When the reaction N-H* + TiF4 → N-TiF3* + HF (first ligand exchange) on β-Si3N4(0001) with 6.0 NH2 and 6.0 NH per nm² (1.50 nm² cell) is calculated with r2SCAN+rVV10 (remark: charges from the smooth valence density), the Bader charge of the reacting H atom at the transition state is 0.71 e, the Bader charge of the reacting Ti atom at the transition state is 2.31 e and the Bader charge of the reacting F atom at the transition state is -0.81 e. When the reaction O-H* + Ti(OiPr)4 → O-Ti(OiPr)3* + iPrOH (first ligand exchange) on β-phase Ga₂O₃(010) surface after hydroxylation, with areal densities of 5.8 nm⁻² for terminal OH and 5.8 nm⁻² for bridging OH (1.37 nm² supercell) is calculated with r2SCAN+rVV10 (remark: crowded by its periodic images), the Bader charge of the reacting H atom at the transition state is 0.63 e and the Bader charge of the reacting Ti atom at the transition state is 2.33 e.